With r2SCAN meta-GGA, we obtain for a neutral O vacancy in Ni2FeO4 in Fd-3m (O-rich) an E_f of 3.09 eV.
Calculations on a neutral Cu vacancy defect in monoclinic Cu3PSe3S in Cm (Cu-rich growth conditions) with r2SCAN meta-GGA yield an E_f of 0.05 eV.
With r2SCAN+rVV10, we obtain for a neutral Te vacancy defect in beta-germanium(II) telluride (Te-rich growth conditions) an E_f of 2.55 eV.
With r2SCAN meta-GGA, we obtain for a neutral N vacancy defect in orthorhombic LaRu2AsN in Cmcm (N-rich growth conditions) an E_f of 2.30 eV.